{"formula": "gallium-doped tetragonal Hf0.5Zr0.5O2 (space group P42/nmc) with Ga on 6.25% of its cation sites and compensating vacancies on 1.56% of its O sites", "case": "no applied stress, one SQS realization with cell contents Hf15Zr15Ga2O63", "xc": "DFT-LDA", "remark": "not checked against measurements", "one third of the trace of the optical dielectric tensor": 5.33}
{"formula": "lanthanum-doped tetragonal Hf0.5Zr0.5O2 (space group P42/nmc) with La on 6.25% of its cation sites and compensating vacancies on 1.56% of its O sites", "case": "Hf15Zr15La2O63 SQS supercell, one configuration, matched to the polar phase's (001) plane at -1% biaxial strain, own lowest-energy orientation", "xc": "r²SCAN+rVV10", "remark": "not checked against measurements; the tetragonal cell is distorted, and is tetragonal only on average", "one third of the trace of the optical dielectric tensor": 4.88}
{"formula": "polar Pca2₁ HfO2 with cation-site fractions of 3.12% Sc and 3.12% Ta", "case": "no applied stress, one SQS realization with cell contents Hf30ScTaO64", "xc": "HSE", "remark": "not checked against measurements", "one third of the trace of the optical dielectric tensor": 4.44}
{"formula": "dysprosium-doped tetragonal Hf0.5Zr0.5O2 (space group P42/nmc) with Dy on 6.25% of its cation sites and compensating vacancies on 1.56% of its O sites", "case": "no applied stress, one SQS realization with cell contents Hf15Zr15Dy2O63", "xc": "HSE", "remark": "not checked against measurements", "one third of the trace of the optical dielectric tensor": 4.55}
{"formula": "polar Pca2₁ HfO2 with cation-site fractions of 12.5% Y and 12.5% Nb", "case": "no applied stress, one SQS realization with cell contents Hf24Y4Nb4O64", "xc": "DFT-LDA", "remark": "not checked against measurements", "one third of the trace of the optical dielectric tensor": 5.34}
{"formula": "aluminum–gadolinium co-doped tetragonal HfO2 (P42/nmc), on 3.12% and 3.12% of cation sites respectively, with 1.56% of O sites vacant as compensation", "case": "no applied stress, one SQS realization with cell contents Hf30AlGdO63", "xc": "r²SCAN", "remark": "not checked against measurements; the tetragonal cell is distorted, and is tetragonal only on average", "one third of the trace of the optical dielectric tensor": 4.60}
{"formula": "magnesium-doped tetragonal ZrO2 (space group P42/nmc) with Mg on 3.12% of its cation sites and compensating vacancies on 1.56% of its O sites", "case": "no applied stress, one SQS realization with cell contents Zr31MgO63", "xc": "HSE", "remark": "not checked against measurements", "one third of the trace of the optical dielectric tensor": 4.67}
{"formula": "tetragonal (P42/nmc) HfO2 with Gd on 12.5% of the cation sites and compensating vacancies on 3.12% of the O sites", "case": "clamped to the polar phase's (001) plane at +2% biaxial strain, in its own lowest orientation, one quasi-random Hf28Gd4O62 cell", "xc": "r²SCAN+rVV10", "remark": "not checked against measurements; the tetragonal cell is distorted, and is tetragonal only on average", "one third of the trace of the optical dielectric tensor": 4.55}